crystal, symmetry, system, method, remark, surface energy [J m-2], experimental value
YInAl2N4, R3m, "(11-20) surface, 4.7 Å film", GGA-PBE, doubtful: it includes the strain energy of another functional's geometry, 1.10, -
Hf₂CrN₃, P-3m1, "(10-10)-oriented surface, 8.2 Å thick film", GGA-PBE, -, 2.44, -
NaCoF₄, Cmmm, "(010)-oriented surface, 14.2 Å thick film", PBEsol+U, -, 0.23, -
monoclinic Ga2S3, Cc, "(010) surface, 9.6 Å film", GGA-PBEsol, -, 0.50, -
FeCoNi, Imm2, "(100)-oriented surface, 3.7 Å thick film", GGA-PBE, -, 2.29, -
CsCNS, Pnma, "(100)-oriented surface, 8.2 Å thick film", GGA-PBE, -, 0.08, -
orthorhombic TiNiSi, Pnma, "(001) surface, 10.5 Å film", GGA-PBE, -, 2.60, -
Co3PdGe4, C2/m, "(100) surface, 11.6 Å film", MACE-MPA-0 (machine-learned potential), -, 1.80, -
InAl₂As₂Sb, Imm2, "(010)-oriented surface, 4.2 Å thick film", GGA-PBEsol, -, 0.55, -
Ga₂CO, P3m1, "(11-20)-oriented surface, 10.0 Å thick film", SevenNet-l3i5 (machine-learned potential), -, 1.01, -
L10 NiCu, -, "(110)-oriented surface, 7.0 Å thick film", DFT-LDA, doubtful: it includes the strain energy of another functional's geometry, 2.49, -
rock-salt yttrium mononitride, -, "(001)-oriented surface, 7.3 Å thick film", GGA-PBEsol, -, 1.15, -
Cu2SnS3, Cc, "(010) surface, 11.4 Å film", PET-MAD-S 1.6 (machine-learned potential), -, 0.51, -
Sc3In2N5, I4/mmm, "(110) surface, 9.1 Å film", GGA-PBEsol, -, 1.08, -
CdInAlO₄, R3m, "(11-20)-oriented surface, 8.4 Å thick film", GGA-PBE, -, 0.76, -
PtPdGe₂, Pmn2₁, "(100)-oriented surface, 3.7 Å thick film", r²SCAN, -, 0.89, -
In₂GaNAs₂, Imm2, "(100)-oriented surface, 7.8 Å thick film", SevenNet-l3i5 (machine-learned potential), -, 0.27, -
Cs2Se3, Cmc21, "(100) surface, 12.2 Å film", PET-OMAD-S (machine-learned potential), -, 0.18, -
monoclinic hafnia, P2₁/c, "(001)-oriented surface, 7.9 Å thick film", GGA-PBE, -, 1.27, -
Ti₆GaAl₅, C2/m, "(001)-oriented surface, 5.9 Å thick film", PET-MAD-S 1.6 (machine-learned potential), -, 1.93, -
Si₅C, P3m1, "(11-20)-oriented surface, 7.2 Å thick film", PW91, doubtful: it includes the strain energy of another functional's geometry, 0.94, -
AgCuAl, I4mm, "(100)-oriented surface, 14.2 Å thick film", EAM (force field), -, 1.27, -
Mg4Se3Te, Cm, "(010) surface, 10.7 Å film", GGA-PBEsol, -, 0.45, -
theta-aluminum oxide, -, "(100)-oriented surface, 5.8 Å thick film", rigid-ion Morse (force field), -, 1.70, Al2O3 (phase not stated): mean surface energy 0.905 J/m² (polycrystal)
Ga₃As₂Sb, Imm2, "(010)-oriented surface, 6.3 Å thick film", PBE+D3(BJ), doubtful: it includes the strain energy of another functional's geometry, 0.79, -
La2Sn, P63/mmc, "(10-10) surface, 4.9 Å film", PET-MAD-S 1.6 (machine-learned potential), -, 0.95, -
In₃AsSb₂, Imm2, "(010)-oriented surface, 6.9 Å thick film", MACE-MPA-0 (machine-learned potential), -, 0.38, -
lead(II) sulfide, P6₃mc, "(11-20)-oriented surface, 4.1 Å thick film", GGA-PBE, doubtful: it includes the strain energy of another functional's geometry, 0.19, -
HfPdSi, Pnma, "(001)-oriented surface, 7.5 Å thick film", GGA-PBE, doubtful: it includes the strain energy of another functional's geometry, 2.31, -
orthorhombic MgSiN2, Pna21, "(100) surface, 5.3 Å film", PW91, doubtful: it includes the strain energy of another functional's geometry, 1.71, -
IrO2, P42/mnm, "(100) surface, 11.4 Å film", GGA-PBEsol, doubtful: it includes the strain energy of another functional's geometry, 2.26, -
TaNbCN, R3m, "(11-20) surface, 6.3 Å film", GGA-PBEsol, -, 3.02, -